Crystal; Space group; Case; Theory; ΔHf [eV per atom]
ThTe4; P4/mcc, no. 124; -; r2SCAN+rVV10; -0.8
IrNb3Mo2Te8; Cm; -; r2SCAN+rVV10; -0.3
CsLiI2; Cmc2_1, no. 36; -; r2SCAN+rVV10; -1.6
GaSi3C3N; R3m, no. 160; -; r2SCAN; -0.4
antiperovskite Sr3PbO; -; -; r2SCAN; -1.7
La2PF2; P-3m1, no. 164; -; r2SCAN; -3.1
PbGe7O16; P2, no. 3; -; HSE06; -1.5
Pt2AuAl; P4/mbm, no. 127; -; r2SCAN; -0.6
LaBiGeO6; P312; -; r2SCAN; -2.0
Fe5Al2Ge; P4/nmm, no. 129; -; r2SCAN; -0.1
Bi2Zn3B7N7; P3, no. 143; -; r2SCAN; -0.9
NaTi3Ru2IrAlBi; I-4m2, no. 119; -; r2SCAN; -0.7
Mn3Os2Si; Immm, no. 71; spin polarization neglected; r2SCAN; 0.2
Au2Ge3Si2; Pmma, no. 51; -; r2SCAN; 0.1
CoBO3; R-3c, no. 167; -; r2SCAN; -1.9
NaB4P5; P-4m2, no. 115; -; r2SCAN; -0.4